formula	symmetry	case	functional	remark	formation energy E$_f$ [eV]
Sc$_2$CuGa$_2$	#127	neutral Ga-site vacancy, 30-atom host supercell, chemical potentials taken from the elemental phases	PET-MAD-S 1.6 (machine-learned potential)	-	2.01
Ca4BiTe2I	I4/mmm	neutral I-on-Ca antisite (next to 2 Bi, 2 I and 2 Te), 32-atom cell, from the pure elements	r²SCAN	doubtful: it includes the strain energy of another functional's geometry	3.88
Pt$_5$S$_5$Se$_3$Te$_2$	#156	neutral S-on-Pt antisite defect (site 3 of 5), 45-atom host supercell, chemical potentials taken from the elemental phases	rVV10	-	1.85
La2Mn3ZnGe4	P-4m2	neutral Ge vacancy (next to 1 Ge and 4 Mn), 30-atom cell, from the pure elements	PET-OMat-S (machine-learned potential)	-	2.88